Simulation summary

## MoH2Cp2 adsorbed on Si-terminated tetragonal MoSi2(112) precovered with 4.8 CH3 per nm², 1.65 nm² cell
optB88-vdW//rev-vdW-DF2 results
remark: the same calculation in rev-vdW-DF2 missed its lab check on clean surfaces; an adsorbed state may be short-lived; it binds differently on the clean surface
shift in adsorption energy vs. the clean surface (positive if weaker): 0.79 eV

## SiHCl2* on Ni/Si-terminated NiSi(111) bearing 0.6 pre-adsorbed 1,4-diisopropyl-1,4-diazabutadiene (iPr-dad) molecules per nm², 1.54 nm² cell, iPr-dad: 1,4-diisopropyl-1,4-diazabutadiene
optB88-vdW//rev-vdW-DF2 results
remark: the same calculation in rev-vdW-DF2 missed its lab check on clean surfaces; the clean surface's cell may differ in width
shift in adsorption energy vs. the clean surface (positive if weaker): -0.19 eV

## BH3 adsorbed on Ir(111) precovered with 1.9 acac per nm², 1.61 nm² cell, acac: acetylacetonate
optB88-vdW//rev-vdW-DF2 results
remark: the same calculation in rev-vdW-DF2 missed its lab check on clean surfaces; the clean surface's cell may differ in width
shift in adsorption energy vs. the clean surface (positive if weaker): 0.10 eV

## SiH3SiHSiH3 adsorbed on Si-terminated CoSi2(111) precovered with 2.7 Me-amd per nm², 1.49 nm² cell, Me-amd: N,N'-dimethylacetamidinate
optB88-vdW//rev-vdW-DF2 results
remark: the same calculation in rev-vdW-DF2 missed its lab check on clean surfaces; a bond is so stretched that an adsorbate may be little more than its pieces; an adsorbed state may be short-lived; the layer has a lower arrangement that the search missed; the clean surface was searched harder than the layer; the clean surface's cell may differ in width
shift in adsorption energy vs. the clean surface (positive if weaker): 0.87 eV